Computed values

surface reaction SiH2(CH3)2_ads → SiH(CH3)2_ads + H_ads on single-crystal Mo(110) | harmonic transition-state theory on optB88-vdW//rev-vdW-DF2 (remark: the same calculation in rev-vdW-DF2 missed its lab check on barriers; it probably has a faster way to split) | 200 °C forward rate constant, log10(k/s⁻¹) 12.7 | 300 °C forward rate constant, log10(k/s⁻¹) 12.7 | 400 °C forward rate constant, log10(k/s⁻¹) 12.7 | log10(k_rev/s⁻¹) at 300 °C, per site at unit coverages 10.3 | log10 of the reaction probability per incident gas molecule at 300 °C 0.0
In2O3 (bixbyite), (111) surface, no adsorbates, ligand transfer O* + BBr3 → O-BBr2* + Br*, which hands Br to a top In atom (originally bonded to 5 O), A = 1.78 nm² per surface cell | rev-vdW-DF2//r2SCAN+rVV10 (remark: not checked against measurements; a higher saddle may lie on the way; the barrier may be largely the molecule's release from another site; the ligand ends on another atom; the saddle covers only a later part of the step) | intrinsic activation energy (relative to the adsorbed reactant) 0.89 eV | transition state energy with respect to the separated reactants -1.57 eV
cyclo[CH2CH2CH2CH2CH2]_ads → cyclo[CH2CH2CH2CH2CH]_ads + H_ads at the Hf/N-terminated HfN(100) surface | RPBE//rev-vdW-DF2 (remark: not checked against measurements; the program warned about an electronic state) | reaction energy with each species adsorbed separately -0.16 eV
conversion of the ring species cyclo[CH2CH2CH2CH2CH2CH2CH2CH2]* to cyclo[CH2CH2CH2CH2CH2CH2CH2CH]* with release of H* onto Rh(111) | rev-vdW-DF2 | TS C···H distance (bond cleavage) 1.64 Å | rigid-slab imaginary frequency at the first-order saddle point, given as a positive number 887 cm-1 | net adsorbate charge at the transition state from Bader analysis 0.02 e | ZPE difference between transition state and initial state -0.17 eV
reaction Ti(cyclo[CCHCHCHCHCH])(C6H6)* → Ti(C6H6)* + cyclo[CCHCHCHCHCH]* on Si-terminated C54-TiSi2(111) | r2SCAN+rVV10//rev-vdW-DF2 (remark: the same calculation in rev-vdW-DF2 missed its lab check; the saddle has no imaginary mode on a rigid slab) | activation barrier relative to the adsorbed reactant 0.39 eV
tetragonal (P42/nmc) HfO2 with N on 3.12% of the anion sites and compensating vacancies on 1.56% of the O sites, stress-free, Hf32O61N2 cell | r2SCAN+rVV10 (remark: the tetragonal cell is distorted, and is tetragonal only on average; the atoms moved further after the cell was relaxed, which leaves some stress) | volumetric mass density 10.596 g/cc | effective IR-active phonon frequency 190 cm-1
monoclinic HfO4Zr in Pc, no. 7, (H(i) + C(O)) complex, ordered alloy, ground-state structure in each charge state | r2SCAN (remark: not checked against measurements) | lowest eigenvalue of the elastic dipole tensor in charge state -1, with the Fermi level at the VBM (positive for lattice expansion) 5.9 eV | middle eigenvalue of the elastic dipole tensor, charge state -1, EF at the valence band maximum (positive for lattice expansion) 10.2 eV | largest principal value of the elastic dipole tensor in charge state -1 with the Fermi level at the VBM (positive for lattice expansion) 13.6 eV
adsorbate-free m-ZrO2(-111), etch step *Zr + *OH + HF(g) → *Zr-F + H2O(g) (HF turning OH into H2O; once the site has reacted with 1 HF), A = 1.33 nm² per surface cell | r2SCAN+rVV10 (remark: other bonds change too) | zero-point energy correction to the pre-reaction adsorption energy 0.06 eV